Calculated properties

According to HSE06, Bi14O36Se5 in C2 has a computed least direct gap of 3.86 eV, a computed band gap with spin-orbit coupling of 3.44 eV and a computed least direct gap with spin-orbit coupling of 3.44 eV. According to r2SCAN, Mg3Pd2PtGa3 in P-62m has a states at the Fermi level of 0.26 per eV per atom. At the r2SCAN+rVV10 shifted to the HSE06 gap level, Br4Cs2CuI2 in I4/mmm shows a refractive index at long wavelengths of 2.17, an electronic permittivity of 4.73, a refractive index at 589 nm of 2.53, a birefringence at long wavelengths of 0.312, a birefringence at 589 nm of 0.361 and an onset of direct absorption at 1 per μm of 1.94 eV. At the r2SCAN level, Hf5Si4 in P41212 shows a nearest neighbours (Si–Si) of 2.49 Å and a nearest neighbours (Hf–Si) of 2.60 Å.